First-principles data

Within RPBE//r2SCAN+rVV10, the removal of one surface atom as Cu(g) on Cu(111) + 18.2 Br/nm² (adsorbed on the bare surface) (0.66 nm² slab cell) (remark: not checked against measurements; a lower structure may exist; a rebuilt layer, which a real surface needn't reach; an upper bound; r2SCAN+rVV10's magnetism here may be an artefact) is found to have a lowest removal energy found among the sites, with any ligands supplied by the surface of 2.82 eV.